PBE0-D3(BJ)//ωB97X-D3(BJ) predicts that WCl3(NH2)(g) dissociating to WCl3(g) and NH2(g) (remark: not checked against measurements) has a 0 K bond dissociation energy of 3.55 eV.
harmonic transition-state theory on RPBE//rev-vdW-DF2 gives CH2N* → HCN* + H* on Ru(10-11) a log10 of the rate constant of the forward reaction in s⁻¹ at 200 °C of 8.8, a log10 of the rate constant of the forward reaction in s⁻¹ at 300 °C of 9.5, a log10 of the rate constant of the forward reaction in s⁻¹ at 400 °C of 10.1 and a log10 of the reverse reaction rate per site in s⁻¹ at unit coverages and 300 °C of 6.9.
HSE06 on r²SCAN+rVV10 geometries predicts that perovskite-phase SrTiO3 with 2 tantalum substituted for titanium and 1 strontium vacancy for every 4 formula units (lowest-energy config. found, stress σ = 0, s.g. C2) (remark: not checked against measurements; its symmetry isn't settled) has a calculated band gap of 3.57 eV.
LDA predicts that polar orthorhombic (Pca21) HfO2 with Ca on 3.12% of the cation sites and compensating vacancies on 1.56% of the O sites ((111) film at -1% biaxial strain, one quasi-random Hf31CaO63 cell, uniform polarization reversal with the polar and spacer layers swapping roles) (remark: not checked against measurements) has a polarization reversal barrier of 70.3 meV per formula unit, an energy of the switched state relative to the initial state, with the dopant sites unchanged of 25.4 meV per formula unit and a P_sp (half the switching charge along c) of 54.4 μC/cm².
PBE0-D3(BJ)//ωB97X-D3(BJ) gives the reaction Nb(NH2)4(g) + e⁻ → Nb(NH2)3⁻(g) + NH2(g) (remark: not checked against measurements; a ground state's spin is unsure) a 0 K thermochemical threshold energy of 3.70 eV.
transition-state theory on optB88-vdW//r²SCAN+rVV10 predicts that tricarbonyl(cycloheptatriene)molybdenum adsorbed on a full inhibitor layer of acetic acid (bound by AcOH + OH* → C2H3O2* + H2O; 5.4 per nm²) on non-crystalline Al2O3 with 7.2 surface OH groups per square nanometer (cell footprint 1.11 nm², gas pressure set to 10 Pa) (remark: not checked against measurements; one patch of a glass that a learned potential made; the reference layer relaxed to a lower form; the slab has a lower form; with estimated vibrations) has a base-10 logarithm of the equilibrium fractional coverage of the intact adsorbate at 250 °C, without reactions of -6.4.
LC-ωPBE-D3(BJ)/SMD//B3LYP-D4 predicts that the aqueous reaction H15FSi10 (SMILES F[SiH]1[SiH]2[SiH2][SiH]3[SiH2][SiH]([SiH2]2)[SiH2][SiH]1[SiH2]3) + H2O → H17FOSi10 (SMILES O[SiH](F)[SiH]1[SiH2][SiH]2[SiH2][SiH2][SiH2][SiH]([SiH2]2)[SiH2]1) (undissociated molecules at 1 mol/L in pure water, no explicit solvent) (remark: checked against only a few measurements) has a reaction free energy at 25 °C of -47.4 kJ/mol.
r2SCAN gives the (21-32) twin boundary in titanium with the hexagonal close-packed structure (remark: not checked against measurements; r2SCAN puts another bulk phase lower; may depend on the cell's size) a work of separation of 3.42 J/m2.
PBEsol + a Boltzmann-Landauer line model gives a polycrystalline fluorite NiSi2 interconnect line with a 1 nm nonconducting liner (trench twice as deep as wide, 295 K, diffuse walls, grain length three times the conductor's width) (remark: not checked against measurements; some of the line model's inputs missed their lab checks; the grain boundaries' resistance may not be converged) a line resistance per unit length at 12 nm trench width of 1350 Ω/μm.
scalar-relativistic r²SCAN predicts that a free pair of neutral boron and cadmium atoms (in the lowest electronic state located) has an energy of the second-lowest electron configuration found relative to the lowest at r = 0.7 Å of 0.17 eV, an energy of the second-lowest electron configuration found relative to the lowest at r = 0.8 Å of 0.02 eV, an energy of the second-lowest electron configuration found relative to the lowest at r = 0.9 Å of 0.14 eV, an energy of the second-lowest electron configuration found relative to the lowest at r = 1 Å of 0.28 eV, an energy of the second-lowest electron configuration found relative to the lowest at r = 1.1 Å of 0.38 eV and an energy of the second-lowest electron configuration found relative to the lowest at r = 1.2 Å of 0.42 eV.
PBE0-D3(BJ) predicts that gaseous [TiI4]2 has a dipole moment of 0.00 D, a HOMO energy, E_HOMO of -7.63 eV, a calculated energy difference between the LUMO and the HOMO of 3.99 eV, a zero-point vibrational correction of 18.2 kJ/mol, a standard molar entropy at 298 K of 655 J/(mol K) and a strongest infrared absorption peak, harmonic wavenumber of 336 cm-1.
r²SCAN+rVV10 gives one K atom on free-standing monolayer 1H-MoSe2 with one Se vacancy in the upper face (remark: not checked against measurements) a penetration barrier from above, relative to the landing site of 7.86 eV and a permeation barrier through the sheet from the lower side, relative to the adsorption site where the atom lands of 7.40 eV.
RPBE gives O_i in pentatitanium trisilicide (Ti5Si3) (P63/mcm) (remark: not checked against measurements) a ΔE_f relative to the most stable O site (Ti-rich limit set by E_f = 0 for a native defect) of 0.00 eV, a ΔE_f relative to the most stable O site (Si-rich limit set by E_f = 0 for a native defect) of 0.00 eV and a formation energy relative to the most stable O site, at the midpoint of the chemical potential range of 0.00 eV.
HSE06 ΔSCF on r²SCAN+rVV10 geometries gives a Cl atom (bonded to Zr, and to 2 Hf of the surface) of intact adsorbed ZrCl4 on bare, unpassivated (-111) surface of the monoclinic polymorph of HfO2 (adsorption density 0.76 nm⁻²) (remark: its lab check passed, but had no case like this; partly dissociated, with a bond stretched by over 18%) an E_B(Cl 2p3/2) (adsorbate-free surface E_vac = 0, calibrated to one experimental line) of 203.77 eV.
HSE06 on r²SCAN+rVV10 geometries gives Pbca Hf0.5Zr0.5O2 doped with 3.12% Si on the cation sublattice plus 1.56% uncompensated vacancies on the O sublattice (zero stress, one Zr16Hf15SiO63 special quasirandom structure (SQS)) (remark: not checked against measurements) a HOMO offset relative to the polar orthorhombic Pca2_1 phase, with levels aligned at the anions of 1.15 eV and a ΔE_C relative to the polar Pca21 phase (aligned at the anions) of 0.04 eV.
PBE0-D3(BJ) on r²SCAN+rVV10 geometries gives the reaction Ti-O + H2O → Ti-OH + H-O of one molecule with one Ti-O bond in non-crystalline TiO2 (a single typical 1.92 Å bond between the attacked Ti (bound to 6 O) and the leaving O (bound to 3 Ti, angles to the bond 97° and 155°)) (remark: barely checked against measurements; a learned potential made the glass; other bonds change too; probably about 0.2 eV too low, to judge by coupled cluster on molecules; the search is unsure in glasses with a metal; the attacked bond doesn't fully break; a higher saddle may lie on the way) a transition-state energy relative to the gas-phase molecule and pristine glass of 1.00 eV and an activation energy E_a from the lowest-energy pre-reaction state at the bond of 0.53 eV.
r²SCAN with semicore states predicts that an In atom (bonded to 4 O at 2.06 to 2.16 Å) in amorphous In-Ga-Zn oxide (In:Ga:Zn = 2:2:1) (defect-free, quenched sample 2) (remark: such values missed their lab check, which had only other elements; a learned potential made the glass) has a ¹¹⁵In C_Q of -328 MHz.
DD-PBE0 on HSE06 geometries gives Fe_i in wurtzite gallium(III) nitride (P63mc) (charge +1, spin 3/2, about C3v symmetry, nucleus: Ga with 4 N at 1.94 to 1.97 Å, 4.06 Å from the atom with the most spin, mean of 3 alike) a C_Q(⁶⁹Ga) of 7.60 MHz and an atomic spin population (Voronoi partitioning) of 0.005 electrons.
HSE06 on r²SCAN+rVV10 geometries predicts that polar orthorhombic (Pca21) ZrO2 with Y on 6.25% of the cation sites and compensating vacancies on 1.56% of the O sites ((001) layer under equibiaxial strain of +2%, one Zr30Y2O63 special quasi-random cell, domain-wall-free polarization reversal through the tetragonal phase) (remark: not checked against measurements; the tetragonal structure is no minimum here, so the path may pass by others) has a polarization reversal barrier of 34.0 meV per formula unit.
TASK on r²SCAN geometries gives Si3Ge (P-4m2) with Te on 4.17% of the Si sites (1.5×10²¹ cm⁻³) (ordered alloy, periodic array of neutral dopants, site beside 2 Si and 2 Ge, at the undoped r2SCAN lattice, site symmetry mm2, no spin-orbit coupling) (remark: the same calculation in HSE06 missed its lab check; another form is close in energy, and other methods may prefer it; the sampled k-points may miss some valleys) an optical mass of the pristine host at the same free-electron density with compensating jellium of 0.449 m_0 and a bare plasma frequency ω_p of the dopant-free host with equally many electrons in jellium of 3.04 eV.
r2SCAN predicts that a Zn atom (bonded to 5 O; 3.69 Å from the defect) at interstitial H (charge -1; as H on metal; nearest metals In at 1.9 Å, Ga at 2.0 Å, Zn at 2.6 Å, Ga at 3.1 Å and Zn at 3.4 Å) in amorphous InGaZnO4 (remark: not checked against measurements; a learned potential made the glass; usually not the lowest form at this charge; without the cell's charged background, about 0.2 eV higher per unit of positive charge; with the core hole its sign may differ) has an initial-state zinc 1s core-electron binding energy minus its mean value in the film without defects of 0.01 eV and an initial-state contribution to the Zn 1s binding energy shift, referenced to the same atom with no defect present of -0.07 eV.
scalar-relativistic PBE0 predicts that a free pair of neutral zirconium and tin atoms (state: lowest found, energy reference: free atoms) (remark: not checked against measurements) has a V(r = 2.2 Å) of -0.483 eV and a V(r = 2.4 Å) of -1.604 eV.
r²SCAN+rVV10//rev-vdW-DF2 predicts that dmap adsorbed on Ni/Si-terminated NiSi(111) precovered with 10.4 O per nm² (1.16 nm² cell, dmap: 1-dimethylamino-2-propoxide) (remark: the same calculation in rev-vdW-DF2 missed its lab check on clean surfaces; the surface itself rearranges; the layer rearranges into a lower form than its reference; the layer has a lower arrangement that the search missed; the search may have missed a lower arrangement of the layer; may include a further rebuilding of the surface) has a ΔE_form (ref. CH4(g), H2O(g), NH3(g), H2(g)) of 1.96 eV and a ΔΔE_ads vs. clean surface (positive = weaker binding) of -0.74 eV.
r2SCAN gives an O atom (bonded to 2 In and 2 Zn; 2.32 Å from the defect) at interstitial H (charge -1; as a hydroxyl; nearest metals Zn at 2.4 Å, Zn at 2.6 Å, In at 2.7 Å, In at 2.7 Å and Zn at 2.8 Å) in amorphous In-Ga-Zn oxide (In:Ga:Zn = 2:1:3) (remark: not checked against measurements; a learned potential made the glass; it may ionize in a larger cell; metals trap two of the electrons, and in HSE06 such forms are almost never as stable as charge +1; includes a lasting rearrangement of the glass; without the cell's charged background, about 0.2 eV higher per unit of positive charge; with the core hole its sign may differ) an initial-state oxygen 1s core-electron binding energy minus its mean value in the film without defects of -0.26 eV and an initial-state contribution to the O 1s binding energy shift, referenced to the same atom with no defect present of -0.21 eV.
LAK on r²SCAN geometries predicts that an O atom (bonded to 3 In; 3.59 Å from the defect) at an O vacancy (charge 0; the missing O was bonded to 3 In and 1 Zn; nearest metals Zn at 1.8 Å, In at 1.9 Å, In at 2.1 Å, In at 2.2 Å and In at 3.6 Å) in a-InGaZnO (In:Ga:Zn = 2:1:1) (remark: such values missed their lab check; a learned potential made the glass; includes a lasting rearrangement of the glass) has a ¹⁷O quadrupole coupling C_Q (eQV_zz/h) of 3.36 MHz.
r2SCAN predicts that planar-constrained hexagonal h-Ga0.75Sc0.25N with 4.17% of the cations replaced by Y (zero stress, one Ga34Sc12Y2N48 special quasirandom structure (SQS)) (remark: not checked against measurements) has a cell length a of 3.447 Å and a c lattice parameter of 4.613 Å.
r2SCAN predicts that polar orthorhombic (Pca21) Hf0.5Zr0.5O2 with La on 6.25% of the cation sites and compensating vacancies on 1.56% of the O sites ((001) film at -3% biaxial strain, one quasi-random Hf15Zr15La2O63 cell) (remark: not checked against measurements) has an average low-frequency dielectric constant at constant strain of 22.6, a clamped out-of-plane dielectric constant of the film (static) of 25.6, an average ion-clamped dielectric constant ε_∞ of 4.87, a static relative permittivity ε_r along the long axis a at constant strain of 19.7, a static dielectric tensor component ε_22 at constant strain of 22.5 and an ε_c at fixed strain (static, polar axis) of 25.6.
PBEsol predicts that wurtzite Al0.67Sc0.33N with Mg on 8.33% of the cation sites and O on 8.33% of the anion sites (zero stress, one Al28Sc16Mg4N44O4 special quasirandom structure (SQS)) (remark: the same calculation in r2SCAN+rVV10 missed its lab check) has a high-frequency dielectric constant perpendicular to the c axis of 5.28 and an optical dielectric constant along the c-axis of 5.58.
r²SCAN-D4//ωB97X-D3(BJ) predicts that the gas-phase dissociative ionization e⁻ + CF3C≡CF → CF3CC + F⁺ + 2 e⁻ (parent molecule: tetrafluoropropyne) has a 0 K thermochemical threshold energy of 23.14 eV.
RPBE on rescaled r²SCAN geometries gives a free-standing 0.62 nm diameter [100] nanowire of TaAs (I41md) (6 atoms per repeat, as Ta3As3) a density of states at the Fermi level of 0.783 states/(eV atom).
LAK predicts that alpha-Pd3Nb (remark: not checked against measurements) has a product of bulk resistivity and electron mean free path for current along a, with constant mean free path of 11.3 ×10⁻¹⁶ Ω m², a ρ₀λ product along c (constant mean free path approximation) of 20.6 ×10⁻¹⁶ Ω m² and a direction-averaged ρ₀λ product (constant mean free path approximation) of 13.3 ×10⁻¹⁶ Ω m².
RPBE ΔSCF on r²SCAN+rVV10 geometries gives a surface Ru atom (bonded to H, 6 Al and 4 Ru; 0.1 Å above the adsorbate-free surface's top heavy atom; one of 2 alike) beside reacted BuSH (split into C4H9S (on Ru) and H (on Ru)) on clean RuAl(110) (adsorption density 1.00 nm⁻²) (remark: its lab check passed, but had no case like this; other products may be lower) a binding energy offset of the ruthenium 3d5/2 photoemission peak from the substrate's own peak of -0.07 eV.